Computed values

Formula	Theory	Remark	Static dielectric constant
La$_{0.56}$Hf$_{0.44}$O$_{1.41}$N$_{0.21}$ glass	r²SCAN	a learned potential made the glass	24.3
SnO$_2$–ZnO–GeO$_2$ glass (40 mol% SnO$_2$, 40 mol% ZnO, 20 mol% GeO$_2$)	r²SCAN	a learned potential made the glass	12.6
SnO$_2$–ZnO–ZrO$_2$ glass (58 mol% SnO$_2$, 34 mol% ZnO, 8 mol% ZrO$_2$)	r²SCAN	a learned potential made the glass	15.9
HfO$_2$–Y$_2$O$_3$ glass (89.5 mol% HfO$_2$, 10.5 mol% Y$_2$O$_3$)	r²SCAN	a learned potential made the glass	18.8
Al$_2$O$_3$–ZrO$_2$–La$_2$O$_3$ glass (27.4 mol% Al$_2$O$_3$, 51.9 mol% ZrO$_2$, 20.7 mol% La$_2$O$_3$)	r²SCAN	a learned potential made the glass	19.2
Al$_2$O$_3$–HfO$_2$–ZrO$_2$–SiO$_2$ glass (22.7 mol% Al$_2$O$_3$, 31.9 mol% HfO$_2$, 25.8 mol% ZrO$_2$, 19.6 mol% SiO$_2$)	r²SCAN	a learned potential made the glass	12.6
ZrO$_2$–TiO$_2$–Al$_2$O$_3$–HfO$_2$ glass (35.6 mol% ZrO$_2$, 32.2 mol% TiO$_2$, 14.9 mol% Al$_2$O$_3$, 17.2 mol% HfO$_2$)	r²SCAN	a learned potential made the glass	20.3
B$_2$O$_3$–SiO$_2$–ZnO–Al$_2$O$_3$ glass (19.7 mol% B$_2$O$_3$, 38.2 mol% SiO$_2$, 34.4 mol% ZnO, 7.6 mol% Al$_2$O$_3$)	r²SCAN	a learned potential made the glass	6.19
amorphous Si63Zn25Al12 oxide	r²SCAN	a learned potential made the glass	5.92
SiO$_2$–BaO glass (70 mol% SiO$_2$, 30 mol% BaO)	r²SCAN	a learned potential made the glass	7.48
amorphous Al70Hf30 oxynitride with 32% N	r²SCAN	a learned potential made the glass	13.5
ZnO–Ga$_2$O$_3$–MgO glass (65.9 mol% ZnO, 13.6 mol% Ga$_2$O$_3$, 20.5 mol% MgO)	r²SCAN	a learned potential made the glass	12.3
C$_{38}$H$_{46}$Si$_{16}$ glass (1.887 g/cm3)	r²SCAN	a learned potential made the glass	5.10
Al$_2$O$_3$–TiO$_2$–GeO$_2$ glass (37 mol% Al$_2$O$_3$, 45.2 mol% TiO$_2$, 17.8 mol% GeO$_2$)	r²SCAN	a learned potential made the glass	12.7
amorphous Hf87Y13 oxynitride with 23% N	r²SCAN	a learned potential made the glass	19.9
Ge$_8$As$_{39}$Se$_{46}$S$_7$ glass (at.%)	r²SCAN	a learned potential made the glass	11.1